4H-tin disulfide, +2.25% [1-100]/[11-20] shear strain; HISS+SOC; computed smallest direct gap: 2.819 eV [measured: unstrained SnS2 (CdI2 type, P-3m1): smallest direct gap = 2.88 eV (single crystal, forbidden direct transitions, optical absorption)]
Mg2Cu3P [R-3m, no. 166], cell parameters taken from Mg2Cu3As; r²SCAN; mean distance to the nearest neighbour: 2.640 Å; mean distance from the P site to its 6 nearest neighbours: 2.494 Å
Y2SiMoO8 [I-4, no. 82]; DFT-LDA (remark: doubtful: it includes the strain energy of another functional's geometry); formation energy: -3.3 eV/atom
IrBiS [Pca2_1, no. 29]; GGA-PBEsol; lowest optical phonon at the zone centre (negative if imaginary): 83.81 cm⁻¹
YZr3N4 [Pm-3m, no. 221]; r²SCAN; formation energy: -1.9 eV/atom
Sr2PdAuN [P4/mmm, no. 123]; DFT-LDA; density of states within about 0.2 eV of the Fermi level: 0.265 states/eV per atom
Ba2Zn2GePb [Amm2]; SevenNet-l3i5 (machine-learned potential); highest zone-centre vibration of the computed cell: 166.4 cm⁻¹
Nb2O2IBr3 [P1, no. 1]; r²SCAN+D3(BJ); mean distance from I to its 2 nearest neighbours: 2.865 Å
In4PAsSb2 [Pmm2, no. 25], at 6 GPa; GGA-PBEsol; volume: 28 Å³/atom
Y2IrSi2 [P4/mbm, no. 127]; r²SCAN; density of states within about 0.2 eV of the Fermi level: 0.469 states/eV per atom
BaGaAlSe4 [P4/nbm, no. 125], ε_biax = -1.5% in the (001) plane; r²SCAN; computed smallest direct gap: 2.645 eV
Sc3TaO7 [C222_1, no. 20]; GW (G0W0 from PBEsol); computed smallest direct gap: 5.278 eV
CaZn4O5 [C2/m, no. 12]; GGA-PBEsol; elastic Debye temperature: 494.5 K
Ga4C2SSe [I-4]; GGA-PBEsol (remark: doubtful: two programs disagree under PBEsol); Poisson's ratio (Hill average): 0.254
TaPtCu4 [F-43m]; EAM (force field); bulk modulus: 183 GPa
Ca2Ag2SeTeF2 [P4mm], on the lattice of Sr2Ag2SeTeF2; HSE; mean distance to the nearest neighbour: 2.650 Å; mean distance from the Ca site to its 4 nearest neighbours: 2.451 Å
Ga5Al2P3Sb4 [R3m, no. 160]; PET-OMAD-S (machine-learned potential); volume: 25 Å³/atom
SrPtCuZn [R3m, no. 160]; PET-OMAD-S (machine-learned potential); elastic constant C44: 13.66 GPa; Poisson's ratio (Hill average): 0.315; longitudinal speed of sound in a polycrystal: 3.478 km/s; transverse speed of sound in a polycrystal: 1.808 km/s; elastic Debye temperature: 218.4 K
BeHg3S4 [P-43m, no. 215]; mTASK; computed band gap: 1.5 eV
BaCa3S4 [Cmmm, no. 65]; HSE; computed band gap: 3.2 eV
W3MoS7O [Pm, no. 6]; rVV10; bulk modulus: 60 GPa
Ba2Zn2SiGe [P-6m2, no. 187], cell parameters taken from Ba2Zn2SiSn; mBEEF; density of states within about 0.2 eV of the Fermi level: 0.194 states/eV per atom
silicon ditelluride [I-42d, no. 122], uniaxially strained by -1.6% along [001]; PET-OMat-S (machine-learned potential); energy relative to the unstrained cell: 0.263 meV/atom; uniaxial stress, positive in tension: -0.143 GPa
Pt2Al3 [I4/mmm, no. 139]; rev-vdW-DF2; density of states within about 0.2 eV of the Fermi level: 0.247 states/eV per atom